| Compound | Space group | System | Method | Remark | Result |
|---|---|---|---|---|---|
| Ca₂Pd₂Au₃ | C2/m | - | PBEsol | - | N(E) within ~0.2 eV of EF 0.345 states/eV per atom |
| SrMoF₆ | C2 | - | vdW-DF2 | - | V/N 17.6 Å3/atom |
| Mg₂Ag₂Ga₂Se₅I | Cc | dopants on mutually distant sites | LDA | - | theoretical largest Eg near the Fermi energy 0.339 eV; theoretical gap between the highest occupied and lowest unoccupied levels 0.000 eV |
| LaYAuSi₃ | Fmmm | neutral V_Y, vs. pure elements, 24 atoms/cell | r2SCAN | - | E_form 3.81 eV |
| MgZrPdAg | F-43m | - | LDA | - | N(E) within ~0.2 eV of EF 0.798 states/eV per atom; average Fermi velocity 3.952 10⁵ m/s |
| Ni₃AuSn₂Sb | P1 | - | GAM | - | N(E) within ~0.4 eV of EF 0.479 states/eV per atom |
| Pb₂CdO₂I₂ | C2/m | nanosheet, layer number N = 1 | HISS | - | ionization potential (IP) 6.52 eV |
| scandium(III) sulfide | Fddd | Ni_Sc (site 2 of 2), 1-in-16 replacement | B1WC | - | theoretical gap between the highest occupied and lowest unoccupied levels 0.731 eV; cell spin magnetic moment 1 μB; maximum site-projected spin moment 0.939 μB |
| Sc3CoCu2 | Cmmm | (010) surface, 6.7 Å film | r2SCAN | - | workfunction 3.67 eV |
| Ta₃Nb₃W | Cm | - | PET-OMAD-S (machine-learned potential) | - | formation energy -0.01 eV atom⁻¹ |
| Mg₂CeSi₂ | P4/mmm | - | SOGGA | - | theoretical E_gap 0.00 eV |
| InNH₅OF₄ | P1̄ | neutral V_H (site 3 of 5), 24-atom host supercell | mBJ | - | cell spin magnetic moment 1 μB; maximum site-projected spin moment 0.765 μB |
| rutile VO2 | P42/mnm | Y substituting for V, 1 in 8 | r2SCAN-L | doubtful: it includes the strain energy of another functional's geometry | substitution energy -1.66 eV |
| K₂Mg₂AsBi | P4mm | Cu_Mg, 1-in-8 replacement | mTASK | doubtful | cell spin magnetic moment 0.333 μB; maximum site-projected spin moment 0.054 μB |
| BaSbAs | P2₁/m | - | r2SCAN | doubtful | N(E) within ~0.2 eV of EF 0.268 states/eV per atom |
| ScHfSn | P4/nmm | (100) surface, 8.4 Å film | rev-vdW-DF2 | - | workfunction 3.93 eV |